Simulation summary

r2SCAN gives CdIn₂SeTe₃ [P1, triclinic] a calculated maximum bandgap in the neighbourhood of the Fermi energy of 1.300 eV and a calculated energy gap between occupied and unoccupied states of 1.300 eV.

LDA gives Ba₅Ga₂Sb [Fmmm, orthorhombic] a DOS within ~0.4 eV of E_F of 0.881 states/eV per atom.

PBEsol gives a neutral vacancy on the Pd sublattice (V_Pd) (site 1 of 3) in CuPd₅Sn₂ [Pbam, orthorhombic] (32-atom simulation cell, with respect to the elemental phases) an E_f of 1.33 eV.

r2SCAN predicts that the (001) surface of Rh2ZnIn5 [P42/m] (7.1 Å film) has a DOS within ~0.2 eV of E_F of 0.478 states/eV per atom.

MACE-MPA-0 (machine-learned potential) predicts that AuCo₂In₃Ni₄ [Pm, monoclinic] has a VRH shear modulus G of 26.84 GPa, an isotropic Young's modulus in the Voigt–Reuss–Hill (VRH) scheme of 73.49 GPa, a highest zone-center phonon frequency of the computed cell of 230.1 cm-1, a Poisson's ratio (Voigt–Reuss–Hill average) of 0.369, a speed of sound (longitudinal, polycrystalline) of 3.732 km/s and a shear sound speed (polycrystalline) of 1.701 km/s.

GAM gives Cu₉Li₂Ni [P3̄m1, trigonal] a DOS within ~0.4 eV of E_F of 0.372 states/eV per atom and an E_mix (ref. LiCu₃ and NiCu₃, both Pm3̄m) of -5.918 meV/atom.

N12 gives a Li-for-C substitution (Li_C) in C₂N₄Si [Pn3̄m, cubic] (substitution level 1/16) a cell spin magnetic moment of 3 μ_B and a max. atomic spin moment m_s of 0.940 μ_B.

r²SCAN+D3(BJ) gives a Sb-for-Te substitution (Sb_Te) in S₂Sn₃Te₂ [P1̄, triclinic] (substitution level 1/10) a DOS within ~0.4 eV of E_F of 0.337 states/eV per atom.

SevenNet-l3i5 (machine-learned potential) predicts that Al₃Co [P3̄m1, trigonal] (remark: without LO-TO splitting) has a highest-frequency Γ mode without LO–TO splitting of 396 cm-1.

PBEsol gives AlCr₈HfTa₂ [P3m1, trigonal] a DOS within ~0.4 eV of E_F of 0.789 states/eV per atom.

SCAN+rVV10 gives Co₈MoNb₃ [P3m1, trigonal] a DOS within ~0.4 eV of E_F of 1.174 states/eV per atom, a spin polarization ratio near the Fermi energy of -19.85 % and a max. atomic spin moment m_s of 1.753 μ_B.

r2SCAN predicts that BaO₆PbZr₂ [R3, rhombohedral] has a hole effective mass (harmonic mean over directions) of 1.342 m0 and an E_mix (ref. PbZrO₃ and BaZrO₃, both R3̄) of 0.514 meV/atom.

PBEsol predicts that MgCd2Y3PtCu2 [Amm2] has a DOS within ~0.4 eV of E_F of 0.810 states/eV per atom and an E_mix (ref. Mg₃Y₃PtCu₂ and Cd₃Y₃PtCu₂, both P6̄2m) of -6.886 meV/atom.

BEEF-vdW predicts that InNbO₄ [I4₁/a, tetragonal] has an E_form of -2.23 eV atom⁻¹.

PBEsol gives the (010) Al₂AsInP₂ surface [Cm, monoclinic] (10.0 Å slab) a valence band maximum below the vacuum level of 5.48 eV.

r²SCAN+D3(BJ) gives GeMg₄O₈Si [P3m1, trigonal] an E_form of -2.84 eV atom⁻¹.

LDA gives Ga₄GeSiTe₂ [I4̄, tetragonal] a hole effective mass (harmonic mean over directions) of 0.072 m0.

OFR2 gives a neutral Pt vacancy (next to 4 Cu and 8 Pt) in Pt3Cu [Cmmm] (32-atom cell) a DOS within ~0.4 eV of E_F of 1.005 states/eV per atom.

HSE12 predicts that a (11-20) film of BaF₆Ni (approximately 11 Å thick, with Cl on the outermost F sites) (remark: doubtful: the run may have ended in a false, metastable or unconverged electronic or spin state) has a magnetic moment per atom of 0.11 μB per atom.

r²SCAN-L gives the (0001) Mg₃YZn₃ surface [P6₃/m, hexagonal] (6.8 Å slab) an E_vac − E_F of 3.80 eV.

r2SCAN gives ordered In₀.₆Ga₀.₄Te [C2/m, monoclinic] an E_form of -0.32 eV atom⁻¹.

LDA predicts that CoS₂Ti₃Zr₃ [P6̄2m, hexagonal] has a DOS within ~0.4 eV of E_F of 0.808 states/eV per atom.

HSE06 predicts that In₃La₂MgZn₄ [C222, orthorhombic] has a DOS within ~0.4 eV of E_F of 0.317 states/eV per atom.

HSEsol+SOC predicts that ordered PbS₀.₆Se₀.₄ [C2/m, monoclinic] has a calculated bandgap of 0.21 eV.